Calculated properties

HfO₆SnSr₂ (No. 123) by DFT (PBEsol) → theoretical Eg 2.7 eV
MoNbS₄ (No. 187) by r2SCAN+rVV10 → wavenumber of the lowest-lying optical phonon at the Brillouin zone centre (negative if imaginary) 27.13 cm⁻¹